First-principles data

MnRhZn2 (Fm-3m) by r2SCAN → absorption cross section per unit volume of a small sphere in water from 400 to 700 nm 15 μm²/μm³, absorption cross section per unit volume of a small sphere in water from 700 to 1350 nm 5.3 μm²/μm³
Li2ZrGeTe4 (P2/m) by r2SCAN+rVV10 → absorption cross section per unit volume of a small sphere in water from 400 to 700 nm 8.5 μm²/μm³, absorption cross section per unit volume of a small sphere in water from 700 to 1350 nm 2.3 μm²/μm³
CaIn3Mg (I-4m2, #119) by r2SCAN → absorption cross section per unit volume of a small sphere in water from 400 to 700 nm 11 μm²/μm³, absorption cross section per unit volume of a small sphere in water from 700 to 1350 nm 5.1 μm²/μm³
SbTe3Y4 (Cmmm, #65) by r2SCAN+rVV10 → absorption cross section per unit volume of a small sphere in water from 400 to 700 nm 14 μm²/μm³, absorption cross section per unit volume of a small sphere in water from 700 to 1350 nm 25 μm²/μm³
C2SeY2 (C2/c, #15) by r2SCAN → absorption cross section per unit volume of a small sphere in water from 400 to 700 nm 26 μm²/μm³, absorption cross section per unit volume of a small sphere in water from 700 to 1350 nm 5.7 μm²/μm³
AlPtZr (Pnma, #62) by r2SCAN → absorption cross section per unit volume of a small sphere in water from 400 to 700 nm 18 μm²/μm³, absorption cross section per unit volume of a small sphere in water from 700 to 1350 nm 5.0 μm²/μm³
Cu5Ga2Zn (I4/mmm, #139) by r2SCAN → absorption cross section per unit volume of a small sphere in water from 400 to 700 nm 15 μm²/μm³, absorption cross section per unit volume of a small sphere in water from 700 to 1350 nm 3.6 μm²/μm³
ZnMn4S8 (F-43m) by r2SCAN → absorption cross section per unit volume of a small sphere in water from 400 to 700 nm 16 μm²/μm³, absorption cross section per unit volume of a small sphere in water from 700 to 1350 nm 8.8 μm²/μm³